α-cristobalite SiO₂(101) with a single-silanol density of 4.9 nm⁻², band of the Si-O stretch of OH bonded to Si (mixed with the motion of the slab's own bonds; one mode per cell) at the reacting site before the step O-HfCl3* + H → O-HfCl2* + HCl (earlier: HfCl4 binds at O-H and loses Cl as HCl), lateral cell size 1.6 nm²
functional: DFT (PBEsol)
average interatomic distance in the bonds that stretch: 1.643 angstrom